First-principles data

With r2SCAN+U+V (U and V by linear response), we obtain for orthorhombic FeKF4 (Cmcm) (element: Fe) an energy gap at the r²SCAN+U+V level of 4.76 eV.